DFT results

MnV₂S₆ (space group C2/m, monoclinic) by rVV10 (remark: without LO-TO splitting) → ω_max(Γ) 428 cm^-1
ScInW₂N₆ (space group Pm, monoclinic), biaxially strained by -3% in the (100) plane, cell otherwise fixed by SevenNet-0 (machine-learned potential) (remark: without LO-TO splitting) → ω_max(Γ) 868 cm^-1
YTiGe (space group P4/nmm) by PET-OMAD-S (machine-learned potential) (remark: without LO-TO splitting) → ω_max(Γ) 260 cm^-1
MoNi₂Al (space group P4/mmm, tetragonal) by LDA (remark: without LO-TO splitting) → ω_max(Γ) 351 cm^-1
MgAuCuSn (space group F4̄3m, cubic) by PBEsol (remark: without LO-TO splitting) → ω_max(Γ) 209 cm^-1
Pt2AsTe (space group P-6m2) by MACE-MPA-0 (machine-learned potential) (remark: without LO-TO splitting) → ω_max(Γ) 164 cm^-1
WPdPt (space group Cmcm, orthorhombic), +3.6% (100) biaxial strain by PET-MAD-S 1.6 (machine-learned potential) (remark: without LO-TO splitting) → ω_max(Γ) 207 cm^-1
HfZrRe4 (space group F-43m) by PBEsol (remark: without LO-TO splitting) → ω_max(Γ) 258 cm^-1
AlScIn2N4 (space group R-3m) by PET-OMat-S+D3(BJ) (machine-learned potential) (remark: without LO-TO splitting) → ω_max(Γ) 643 cm^-1
Hg₂Zn₃S₂Te₃ (space group R3m, rhombohedral), shear strain of +1.5% between the [11̄00] and [112̄0] directions by Stillinger-Weber (force field) (remark: without LO-TO splitting) → ω_max(Γ) 402 cm^-1
Zr₃TiBi₂As₂ (space group P3m1, trigonal), at the lattice parameters of Zr₃TiBi₂P₂ by PBEsol (remark: without LO-TO splitting) → ω_max(Γ) 308 cm^-1
Hf₂LiIn (space group P4/mmm, tetragonal) by HISS (remark: without LO-TO splitting) → ω_max(Γ) 462 cm^-1
ZnAl₂Se₄ (space group P4̄2m, tetragonal) by r2SCAN (remark: without LO-TO splitting) → ω_max(Γ) 408 cm^-1
Sn₂Pb₃Si₃ (space group Cmm2, orthorhombic), +1% (001) biaxial strain by PBEsol (remark: without LO-TO splitting) → ω_max(Γ) 363 cm^-1
BaCuSn₃ (space group I4mm, tetragonal), +0.5% (100) biaxial strain by MACE-MPA-0 (machine-learned potential) (remark: without LO-TO splitting) → ω_max(Γ) 162 cm^-1
Be₄Se₃O (space group P4̄3m, cubic), -2% strain applied along the [110] axis by LDA (remark: without LO-TO splitting) → ω_max(Γ) 668 cm^-1
RuPt₂Au (space group P4/mmm, tetragonal) by PBEsol (remark: without LO-TO splitting) → ω_max(Γ) 228 cm^-1
BaMgOPo (space group P6₃mc, hexagonal) by PBEsol (remark: without LO-TO splitting) → ω_max(Γ) 615 cm^-1
Mo₃CuAl₂ (space group P2/m, monoclinic) by PBEsol (remark: without LO-TO splitting) → ω_max(Γ) 353 cm^-1
NbNiCu₂ (space group Pmmn, orthorhombic) by SevenNet-0 (machine-learned potential) (remark: doubtful: it relaxed to a cell whose proportions differ from the given one's by over 8%; without LO-TO splitting) → ω_max(Γ) 237 cm^-1
B4P2BiSb (space group P-4m2) by PET-OMAD-S (machine-learned potential) (remark: without LO-TO splitting) → ω_max(Γ) 682 cm^-1
AlSc₃O₆ (space group R3, rhombohedral) by PBEsol (remark: without LO-TO splitting) → ω_max(Γ) 660 cm^-1
Mg2Zn3S3Te2 (space group R3m), +2% uniaxial strain along [1-100] by r2SCAN (remark: without LO-TO splitting) → ω_max(Γ) 364 cm^-1
Al6P2AsSb3 (space group P3m1), +3% biaxial strain in the (11-20) plane, other dimensions held by r2SCAN (remark: without LO-TO splitting) → ω_max(Γ) 409 cm^-1
CoPt₂Al₄ (space group R3̄m, rhombohedral), biaxially strained by +2.4% in the (0001) plane, cell otherwise fixed by r2SCAN (remark: without LO-TO splitting) → ω_max(Γ) 332 cm^-1
AlGa₂PBi₂ (space group I4̄m2, tetragonal) by SevenNet-l3i5 (machine-learned potential) (remark: without LO-TO splitting) → ω_max(Γ) 290 cm^-1
CsCl-type TiRu by LDA (remark: without LO-TO splitting) → ω_max(Γ) 234 cm^-1
Ag₂Cu₃Al₂ (space group C2/m, monoclinic) by HSE06 (remark: without LO-TO splitting) → ω_max(Γ) 258 cm^-1
Cd₂SnPbPSb₃ (space group P1, triclinic) by r2SCAN (remark: without LO-TO splitting) → ω_max(Γ) 296 cm^-1
Pd₃Si₂ (space group P3̄m1, trigonal) by PET-OMAD-S (machine-learned potential) (remark: without LO-TO splitting) → ω_max(Γ) 292 cm^-1
Ga₂Al₃N₅ (space group I4/mmm, tetragonal), 8 GPa by PBEsol (remark: without LO-TO splitting) → ω_max(Γ) 790 cm^-1
LiGaSe₂ (space group P4̄m2, tetragonal) by SevenNet-l3i5 (machine-learned potential) (remark: without LO-TO splitting) → ω_max(Γ) 344 cm^-1